r2SCAN gives intermetallic SrCd₂Hg₆ [Immm] a volume of 26.0 Å³/atom.

HSE06 gives Mg3Pd4Al2 [P-3m1] a calculated band gap of 0.00 eV.

PET-OMat-S (machine-learned potential) predicts that intermetallic AlMn [P4/mmm] (+1.2% biaxial strain in the (001) plane) (remark: not the ground state; doubtful: it relaxed to a cell whose proportions differ from the given one's by over 8%) has a volume of 13.4 Å³/atom.

PBEsol predicts that intermetallic Ru₂FeAl [Fm-3m] (remark: not the ground state) has a Poisson's ratio (Hill average) of 0.277, a longitudinal speed of sound in a polycrystal of 6.638 km/s, a transverse speed of sound in a polycrystal of 3.689 km/s and an elastic Debye temperature of 522.6 K.

HSE06 predicts that In₂Sc₂P₃F₃ [C2] (+3% uniaxial strain along [010]) has a longest distance from P to its first shell of neighbours of 2.726 Å and a mean transverse strain of -1.239 %.

HSE06+D3(BJ) gives C₁₀H₁₀Cl₂HgN₆O₂ [P-1] (at 6 GPa) a calculated band gap of 3.00 eV.

PBEsol predicts that Na5FCl4 [I4/mmm] has an energy of formation of -1.91 eV/atom.

In experiments on unstrained Ga2O3 (β, C2/m), the smallest direct gap is 4.9 eV (ARPES). HSE06+D3(BJ) gives the gallium oxide Ga₂O₃ [Pnma] (+0.75% uniaxial strain along [100]) a calculated smallest direct gap of 3.461 eV.

LDA gives ZnMg₃CsPAs₂ [Pmm2] (-1% biaxial strain in the (010) plane) a hole mass (harmonic mean over directions) of 0.377 m_e.

SevenNet-0 (machine-learned potential) predicts that the gallium carbide Ga₄C₃ [R-3m] (on the lattice of Al4C3) has a bulk modulus of 167 GPa.

OFR2 predicts that Co3PtNi4 [P4/mmm] has a net moment of 1.02 μB/atom.

HSE06 predicts that NbVZr2Ti4As4 [Amm2] has a net moment of 0.11 μB/atom.

r2SCAN predicts that intermetallic Mn₃CoNi₄ [P4/mmm] (-3% biaxial strain in the (001) plane) has a net moment of 1.84 μB/atom.

PBEsol gives LiLu2NbO6 [P21/c] (on the lattice of LiLa2NbO6) a calculated smallest direct gap of 3.571 eV.

r2SCAN gives the ytterbium scandium rhodium telluride YbScRh₂Te₂ [P-4m2] (+1% biaxial strain in the (001) plane) a lattice constant a of 4.542 Å, a lattice constant c of 6.342 Å, a density of 8.619 g/cm³, a mean distance to the nearest neighbour of 2.747 Å, a shortest distance from Rh to its first shell of neighbours of 2.698 Å and a longest distance from Rh to its first shell of neighbours of 2.845 Å.

PET-OMAD-S (machine-learned potential) gives In₃Ga₃P₂Sb₄ [Cm] a bulk modulus of 50 GPa.